rhombohedral BaO3Ti, Si-for-O substitution; DD-RSH-CAM (remark: an unsure finite-size correction); ε(6+/4+) − Ev: 3.12 eV; Ec − ε(6+/4+): 2.07 eV
hydroxylated (-111) surface of monoclinic HfO2, bearing 2.3 terminal and 2.3 bridging OH groups per square nanometre, reaction O-H* + Sb(OEt)3 → O-Sb(OEt)2* + EtOH (first ligand exchange), 1.31 nm² cell; r2SCAN+rVV10 (remark: crowded by its periodic images; other bonds change too; the saddle may be that of another motion); transition-state interatomic distance of the H–O bond made in the reaction: 0.97 Å; transition-state interatomic distance of the Sb–O bond made in the reaction: 1.95 Å; R(O-H) in the transition-state geometry, bond broken: 2.50 Å; R(Sb-O) in the transition-state geometry, bond broken: 2.40 Å; lower bound on the magnitude of the imaginary frequency at the transition state: 473 cm⁻¹
α-Al2O3 with a hydroxylated (0001) facet carrying terminal OH at 5.1 nm⁻² and bridged OH at 5.1 nm⁻², Si atom (in ClH2Si; bonded to 2 H and Cl, and to O of the surface) of reacted SiH2Cl2 (split into ClH3OSi (with OH from the slab, with no bond to the surface) and Cl (on Al)), coverage 0.73 per nm²; HSE06 ΔSCF on r2SCAN+rVV10 geometries (remark: not checked against measurements; other products may be lower); Si 2p3/2 core-level shift relative to Si bonded to 2 H and 2 Cl in gas-phase SiH2Cl2: -1.38 eV
C-for-N substitution at the Σ = 5 (210)[001] symmetric tilt GB in rock-salt-structured TiN, substituting on the most open N site, one solute atom per 0.80 nm²; DFT (r2SCAN) (remark: not checked against measurements); E_seg relative to a substitutional site in bulk TiN (negative if bound): 0.19 eV
Al3N4Y (space group No. 8), Ce-for-Al substitution, an ordered alloy, on the 2a site with 4 N neighbours at a mean 1.96 Å; DD-RSH-CAM (remark: less sure for a partly filled d or f shell; a charge may not be stable; not checked against measurements); ε(0/3−) − Ev: 4.08 eV; Ec − ε(0/3−): 0.18 eV
layered hexagonal phase of AlN containing magnesium at 8.33% and zirconium at 8.33% of the cation sites, constrained to stay flat, clamped to the wurtzite phase's (0001) plane at -1% biaxial strain, one quasi-random Al40Mg4Zr4N48 cell; r2SCAN+rVV10 (remark: not checked against measurements); lattice constant a: 3.142 Å; c lattice parameter: 4.552 Å
Al on Hf's site near the interface of monoclinic HfO2(001) on amorphous SiO2, 0.6 Å into the monoclinic HfO2 from interface 2, at a site bonded to 7 O; TASK (remark: one site in one model; one charge is only metastable; involves a charge at which the stack's own anions bond to each other; the same calculation in HSE06 missed its lab check); Fermi level above the monoclinic HfO2 VBM at which charge states +1 and 0 have equal formation energy: -0.04 eV
non-crystalline In-Zn oxide of metal composition In:Zn = 1:2, O atom (neighbours Zn at 1.90 Å (which has 4 O), Zn at 2.07 Å (4 O), In at 2.24 Å (5 O), In at 2.26 Å (6 O)), defect-free, quenched sample 4, 1 eV broadening, energy scale calibrated to ZnO's measured peak; r2SCAN with half a core hole (remark: such values missed their lab check; a learned potential made the glass); oxygen K-edge photoabsorption onset (defined by σ reaching 0.25 Mb): 531.42 eV; O K-edge XAS centroid (528–548 eV): 538.43 eV; position of the 1st of 3 absorption peaks at the O K edge: 533.3 eV; O K-edge photoabsorption peak location (no. 2 of 3): 537.4 eV; O K-edge absorption peak energy (3rd of 3 peaks): 545.1 eV
bixbyite O3Y2, interstitial In diffusion, path: the lowest for long-range travel, charge +3; DFT-PBEsol (remark: not checked against measurements); lowest eigenvalue of the saddle-point elastic dipole tensor relative to the orientation-averaged ground state (positive for lattice expansion): -5.7 eV; intermediate principal value of the saddle-point elastic dipole tensor relative to the orientation-averaged ground state (positive = expansive): 4.7 eV; largest principal value of the saddle-point elastic dipole tensor relative to the orientationally averaged ground-state dipole tensor (positive for lattice expansion): 17.2 eV
AlAs (space group No. 216), in biaxial tension in (110), equal strains in the plane, free along its normal; DFT (r2SCAN); ΔV/V0 at 12% biaxial strain: 20.7 %; ΔV/V0 at 14% biaxial strain: 24.7 %; ΔV/V0 at 16% biaxial strain: 29.0 %; ΔV/V0 at 18% biaxial strain: 33.2 %; ΔV/V0 at 20% biaxial strain: 37.7 %; ΔV/V0 at 22% biaxial strain: 42.3 %
oxidation by aqueous peracetic acid (PAA) of the Ge–Ge bond in germanium modeled as a Ge(GeH3)(OH)F–GeH3 cluster, 3 further explicit waters, etchant at 1 mol/L, multistep oxidation; ωB97M-V/SMD//B3LYP-D4 (remark: this method missed its lab check); ΔGRC relative to isolated reactants (T = 25 °C): 18.4 kJ/mol; ΔG‡(TS1) relative to separated reactants (Ge–O formation + 3 H transfers, 25 °C): 55.4 kJ/mol; ΔGIM relative to the sum of the isolated reactants (adduct intermediate, T = 25 °C): 43.6 kJ/mol; G(product complex) − G(separated reactants) at 25 °C: -365.2 kJ/mol
the reaction HCl* + O* → OH* + Cl* on Al/Cu-terminated η2-CuAl(001) (axes b < c < a); rev-vdW-DF2 (remark: not checked against measurements); reaction energy with each species adsorbed separately: -1.60 eV